DFT results

According to PBEsol, Sc₂GeS (space group R3̄m, no. 166) has a θ_D from the mean sound velocity of 389.5 K.

At the PBEsol level, ScIrAl2 (space group Cmcm) shows a θ_D from the mean sound velocity of 341.3 K.

According to PBEsol, TiNb₂Ge₆ (space group C222, no. 21) has a θ_D from the mean sound velocity of 502.4 K.

According to PBEsol, PdGaF₆ (space group P1̄, no. 2) has a θ_D from the mean sound velocity of 344.6 K.

According to r2SCAN, Cd2SeS (space group Cmmm) has a θ_D from the mean sound velocity of 165.9 K.

At the r2SCAN level, TiNiSi-type LaPdSn shows a θ_D from the mean sound velocity of 219.2 K.

According to r2SCAN, RbTeS2 (space group P1) has a θ_D from the mean sound velocity of 142.8 K.

At the SevenNet-0 (machine-learned potential) level, La₁₀ZnAgPb₆ (space group P3̄1m, no. 162) shows a θ_D from the mean sound velocity of 112.7 K.

At the MACE-MPA-0 (machine-learned potential) level, Zr₃Co₄Si₄ (space group Immm, no. 71) shows a θ_D from the mean sound velocity of 563.1 K.

At the r2SCAN level, Nb₃Hg₂ (space group I4/mmm, no. 139) shows a θ_D from the mean sound velocity of 243.2 K.

According to PBEsol, K4AuCuAs2 (space group C2/m) has a θ_D from the mean sound velocity of 181.2 K.

According to PBEsol, Nb3SiN (space group Cmcm) has a θ_D from the mean sound velocity of 554.0 K.

At the SevenNet-0 (machine-learned potential) level, Al₂SeSTe (space group Cc, no. 9) shows a θ_D from the mean sound velocity of 214.4 K.

According to r2SCAN, MgCdTeS (space group Cm, no. 8) has a θ_D from the mean sound velocity of 211.4 K.

At the PET-OMAD-S (machine-learned potential) level, In₄AlGaAs₂Sb₄ (space group C222, no. 21) shows a θ_D from the mean sound velocity of 206.4 K.

At the PBEsol level, Ba₂ZnNAs (space group P2₁/m, no. 11) shows a θ_D from the mean sound velocity of 234.9 K.

According to PBEsol, Sc₃C (space group Immm, no. 71) (remark: doubtful: it relaxed to a cell whose proportions differ from the given one's by over 8%) has a θ_D from the mean sound velocity of 492.0 K.

At the PBEsol level, NbW2 (space group P21/m) shows a θ_D from the mean sound velocity of 360.2 K.

According to PBEsol, Sc6AsS5 (space group C2/m) has a θ_D from the mean sound velocity of 493.2 K.

According to PBEsol, SnGe₃C₂ (space group P3m1, no. 156) has a θ_D from the mean sound velocity of 397.8 K.

At the SevenNet-0 (machine-learned potential) level, Zr₅NbFe₃Zn₃ (space group Cmm2, no. 35) shows a θ_D from the mean sound velocity of 235.0 K.

At the MACE-MPA-0 (machine-learned potential) level, Hf₃ZrO₂ (space group C2/m, no. 12) shows a θ_D from the mean sound velocity of 357.6 K.

At the PBEsol level, BaMg3Ga2 (space group C2/m) shows a θ_D from the mean sound velocity of 275.9 K.

At the r2SCAN level, C₁₆N₈H₄₈BrCl₃ (space group P1, no. 1) shows a θ_D from the mean sound velocity of 336.4 K.

At the PBEsol level, Ag₂AlF₅ (space group Immm, no. 71) shows a θ_D from the mean sound velocity of 280.2 K.

According to PET-MAD-S 1.6 (machine-learned potential), BaHCl₂ (space group P2/m, no. 10) has a θ_D from the mean sound velocity of 220.8 K.

At the GFN1-xTB (tight binding) level, SnSi2Ge3 (space group C2221) shows a θ_D from the mean sound velocity of 314.9 K.

At the PBEsol level, Sc2GeO5 (space group I41/amd) shows a θ_D from the mean sound velocity of 632.7 K.

At the PBEsol level, Ca₂SnTe₃ (space group Immm, no. 71) shows a θ_D from the mean sound velocity of 228.1 K.

According to PBEsol, NbSn₂ (space group Fddd, no. 70) has a θ_D from the mean sound velocity of 296.9 K.

According to MACE-MPA-0 (machine-learned potential), Mn₂Fe₄PdPtCo₄ (space group C2/m, no. 12) has a θ_D from the mean sound velocity of 317.3 K.

At the PBEsol level, Cd₅S₂SeTe₂ (space group Cm, no. 8) shows a θ_D from the mean sound velocity of 183.2 K.